| Crystal | Symmetry | System | observed | Method | Remark | Result |
|---|---|---|---|---|---|---|
| tetragonal KLaRu2O6 | P4/mmm, no. 123 | - | - | PBE | - | E_form -1.69 eV per atom |
| tetragonal PbSi2Ge3 | I-4m2, no. 119 | atomic ordering with Imm2 symmetry | - | PW91 | doubtful: it includes the strain energy of another functional's geometry | total energy with respect to the I-4m2-ordered phase 0.011 meV atom⁻¹ |
| rhombohedral InGaO3 | R32, no. 155 | under biaxial strain of -2.4% in the (0001) plane | unstrained InGaO3 (β-Ga2O3 type, C2/m): band gap = 3.3 eV (approximate) | HSE06@PBE | - | calculated energy gap 3.09 eV |
| tetragonal ordered Sn1.5Ge0.5C | I-4m2, no. 119 | uniaxially strained by +1.5% along [110] | - | PBEsol | - | strain energy E_s 1.377 meV atom⁻¹; uniaxial stress σ (positive in tension) 1.532 GPa |
| rhombohedral ordered LiTa0.5Nb0.5O3 | R-3, no. 148 | uniaxially strained by -1% along [11-20] | - | PBEsol | - | mean strain normal to the load axis 0.220 % |
| tetragonal PbSnBr4 | P4/nmm, no. 129 | - | - | r2SCAN+rVV10 | - | ρ 5.898 g/cm^3; average nearest-neighbor distance 2.926 Å; a 5.597 Å; lattice parameter c 11.60 Å; average distance from the Br site to its first coordination shell 3.386 Å |
| cubic HgPb2TeO6 | Fm-3m, no. 225 | - | - | MACE-MPA-0 (machine-learned potential) | without LO-TO splitting | highest-frequency Γ mode without LO–TO splitting 710 cm⁻¹ |
| trigonal Cu2ZnSiO4 | P-3m1, no. 164 | - | - | SevenNet-l3i5 (machine-learned potential) | - | Voigt–Reuss–Hill shear modulus 34.90 GPa; isotropic Young's modulus in the Voigt–Reuss–Hill (VRH) scheme 97.23 GPa; stiffness matrix element C11 189.5 GPa; stiffness matrix element C12 105.5 GPa; stiffness matrix element C13 117.5 GPa; stiffness matrix element C33 367.4 GPa |
| hexagonal ZrSiC2 | P6_3mc, no. 186 | - | - | r²SCAN | - | calculated energy gap 1.10 eV |
| tetragonal Li2BiNbO6 | P4/m, no. 83 | - | - | PBE | doubtful: it includes the strain energy of another functional's geometry | E_form -1.66 eV per atom |
| rhombohedral Nb2CN | R-3m, no. 166 | - | - | PBEsol | - | DOS within ~0.4 eV of E_F 0.324 states/eV per atom |
| diamond-cubic Si | Fd-3m | at 1.5 GPa | Si (Fd-3m) at ambient pressure: smallest direct gap = 3.4 eV (298 K, at Γ) | HSE06 | - | calculated minimum direct band gap 3.393 eV |
| Si7C | P-43m | - | - | GFN1-xTB (tight binding) | - | average volume per atom 18.9 Å³/atom |
| tetragonal ordered PbZr0.5Ti0.5O3 | P4/mmm, no. 123 | - | - | LDA | doubtful | electron band mass 0.72 m_0 |
| hexagonal Ni7Si4 | P-6m2, no. 187 | under biaxial strain of +3% in the (0001) plane | - | PBEsol | - | a 3.936 Å; lattice parameter c 9.546 Å; ρ 6.782 g/cm^3; average nearest-neighbor distance 2.312 Å; smallest first-neighbour distance of nickel 2.273 Å; maximum first-shell bond length around nickel 2.596 Å |
| CaF2-type CoSi2 | - | external pressure of 15 GPa | - | LDA | - | DOS within ~0.2 eV of E_F 0.308 states/eV per atom; ⟨v_F⟩ 7.975 10⁵ m/s |
| huntite-type LaFe3B4O12 | - | under biaxial strain of +0.75% in the (0001) plane | - | HSE06 | not the ground state | maximum atom-resolved spin moment 4.285 μB |
| monoclinic Ga5AlN6 | Cm, no. 8 | under biaxial strain of -3% in the (001) plane | - | GFN1-xTB (tight binding) | - | strain energy E_s 13.15 meV atom⁻¹; average in-plane stress (tensile positive) -5.631 GPa |
| Si3C | P3m1 | - | - | PET-OMat-S (machine-learned potential) | - | average volume per atom 14.8 Å³/atom |
| orthorhombic MoB4 | Immm, no. 71 | +2% biaxial (001) strain at constant perpendicular cell length | - | r²SCAN | - | DOS within ~0.2 eV of E_F 0.086 states/eV per atom |
| monoclinic SnPtSe4 | P2/m, no. 10 | external pressure of 6 GPa | - | PBE+D3(BJ) | - | average volume per atom 20.3 Å³/atom |
| tetragonal Pb2TiNbO6 | P4/mmm, no. 123 | - | - | PBE | - | DOS within ~0.2 eV of E_F 0.274 states/eV per atom |
| orthorhombic CaCdAsI | Pmm2, no. 25 | - | - | WC | doubtful | harmonic mean of the directional hole effective masses 1.944 m_0 |
| Mo2Cr2CN3 | P-6m2 | P-6m2 order with 20% unlike pairs | - | LDA | - | calculated energy gap 0.00 eV |